A C atom (in a molecule with no bond to the surface; bonded to 2 H, C and Ru) of intact adsorbed RuCpEt(CO)2 on amorphous SiO2 surface with OH at an areal density of 4.1 nm⁻² (θ = 0.69 nm⁻²) was studied in PBEsol ΔSCF on r2SCAN+rVV10 geometries (remark: not checked against measurements; one small patch, and a learned potential made the glass; the surface is metastable, as it has a lower form), where its core-level C 1s binding-energy shift (relative to C bonded to 2 H, C and Ru in gaseous RuCpEt(CO)2) equals -0.64 eV. Within optB88-vdW//rev-vdW-DF2, H atom transfer from adsorbed SiHN(CH3)2 to the Si-terminated C54-TiSi2(111) surface, leaving SiN(CH3)2* (remark: the same calculation in rev-vdW-DF2 missed its lab check) is found to have an activation barrier relative to the adsorbed reactant of 0.59 eV. Within harmonic transition-state theory on r2SCAN+rVV10//rev-vdW-DF2, the splitting of Ru(C2H5)F4* into RuF4* and C2H5* on the RuAl(100) surface with aluminum as the outermost layer (remark: the same calculation in rev-vdW-DF2 missed its lab check on barriers; only an estimate, as no saddle converged) is found to have a log10 of the rate constant of the forward reaction in s⁻¹ at 200 °C of -2.7, a log10 of the rate constant of the forward reaction in s⁻¹ at 300 °C of 0.2, a log10 of the rate constant of the forward reaction in s⁻¹ at 400 °C of 2.3 and a log10 kb (s⁻¹ per site, unit coverages) at 300 °C of -1.4. Within r²SCAN, La-substituted β-Ga2O3 (C2/m, La on Ga sites, La/(La+Ga) = 4.17 at.%, 1.6×10²¹ cm⁻³) (ordered neutral dopants, site CN = 6 (O neighbors), undoped-host lattice (r2SCAN), site sym. m, w/o SOC) (remark: not checked against measurements) is found to have a calculated average in-gap impurity band energy relative to the VBM of 0.12 eV, a calculated bottom of the impurity band in the band gap, measured from the valence band maximum of 0.06 eV, a calculated top of the impurity band in the band gap, measured from the valence band maximum of 0.17 eV, an in-gap impurity band filling of 100 %, a La contribution to the impurity band in the band gap of 7 % and a projection of the in-gap impurity band onto the atoms adjacent to La of 53 %.